polar orthorhombic (Pca21) ZrO2 with Lu on 6.25% of the cation sites and compensating vacancies on 1.56% of the O sites, (001) film at 0% biaxial strain, one quasi-random Zr30Lu2O63 cell, uniform polarization reversal with the polar and spacer layers swapping roles; HSE06 on r2SCAN+rVV10 geometries; calculated E_g (at the transition state): 5.21 eV
H/Mo(110) at a coverage of 28.6 atoms/nm², recoil ejection of H from the surface, primary knock-on atom H in the topmost position, 1 H–Mo bond to the slab, directed along the normal toward vacuum, 0.84 nm² cell, 0 K; RPBE on r2SCAN geometries (remark: the same calculation in r2SCAN missed its lab check on differences between elements' cohesive energies); vertical dissociation energy for removing a neutral hydrogen atom at fixed geometry: 2.57 eV